Calculated properties

Formula; Case; Method; Remark; r(O-Zn) [Å]; Length of the O-Hf bond to the adsorbed species [Å]; Accepted H-bond length (H···acceptor, O donor) [Å]
hydroxylated wurtzite ZnO(0001) surface with 5.6 OH per nm² in bridge sites; "surface O atom (bonded to Zn, and to Hf of the adsorbate; accepting an H bond from O; 0.6 Å above the adsorbate-free surface's top heavy atom) beside intact adsorbed HfCl4, 0.92 nm⁻² coverage"; r2SCAN+rVV10; "the slab has an unscreened polarization field; a bond of the surface opens"; 1.96; 1.84; 1.75